Compound; Symmetry; System; Method; Remark; Result
In2AuAg; #26; superlattice with a 1 + 1 repeat; HSE12s+SOC; -; electronic density of states near the Fermi level (within about 0.4 eV) 0.287 states/eV per atom
ordered Cs0.5Rb0.5Mg0.5Cd0.5Sb; #6; superlattice with a 2 + 2 repeat; PBEsol; doubtful: the gap is so narrow that the bands may be inverted; electron band mass 0.24 m₀
MnRh5; Cmmm; -; MACE-MPA-0 (machine-learned potential); -; V/N 14.1 Å³/atom
ordered K0.5Na0.5NbO3; #51; superlattice with a 2 + 2 repeat; PBEsol; -; heat of formation -2.58 eV atom⁻¹
RuNb5SiGe; #25; superlattice with a 1 + 1 repeat; MACE-MPA-0 (machine-learned potential); -; heat of formation -0.36 eV atom⁻¹
BiCu2Ca2Sb; #115; superlattice with a 2 + 2 repeat; PBEsol; -; heat of formation -0.56 eV atom⁻¹
Sb2SSe2; -; 2D sheet, bilayer, parallel stacking, Se over S; rev-vdW-DF2; -; conduction band minimum below the vacuum level 5.15 eV
InSH; #6; -; MS0; -; electron band mass 0.34 m₀
NbGaSrBaO6; #216; superlattice with a 1 + 1 repeat; N12; -; V/N 12.5 Å³/atom
Ta2AsP; Imm2; 3 + 3 superlattice; LDA; -; electronic density of states near the Fermi level (within about 0.4 eV) 0.204 states/eV per atom
SnMgSi2O6; -; 2D sheet, bilayer, parallel stacking, Sn over Mg; MS1; doubtful; ionisation energy 2.33 eV
La2BaO2; #139; -; SOGGA; -; V/N 32.7 Å³/atom